Within DD-PBE0, one H atom captured in an O vacancy in a-InGaZnO_x (In:Ga:Zn = 5:1:6) (Fermi level at the conduction band minimum, against ½O2 and ½H2) (remark: a learned potential made the glass; not checked against measurements; some of its traps are shallow in r2SCAN, and may ionise in a larger cell) is found to have a standard deviation over sites of the formation energy (charge -1) of 0.67 eV.

Within r²SCAN, chlorine substituting for oxygen in amorphous InGaZnO4 generated with a cooling rate of 270 K/ps (Fermi level at the conduction band minimum, against ½Cl2 and ½O2) (remark: a learned potential made the glass; not checked against measurements) is found to have a standard deviation over sites of the formation energy (charge +1) of 0.70 eV.

missing oxygen atom in amorphous In-Ga-Zn oxide with In, Ga and Zn in the atomic ratio 3:2:1 (Fermi level at the conduction band minimum, against ½O2) was studied in DD-PBE0 (remark: a learned potential made the glass; not checked against measurements), where its standard deviation over sites of the formation energy (charge +2) equals 0.58 eV.

Within HISS, missing oxygen atom in amorphous In-Ga-Zn oxide with In, Ga and Zn in the atomic ratio 3:1:2 (Fermi level at the conduction band minimum, against ½O2) (remark: a learned potential made the glass; not checked against measurements; some of its traps are shallow in r2SCAN, and may ionise in a larger cell) is found to have a standard deviation over sites of the formation energy (charge 0) of 0.44 eV.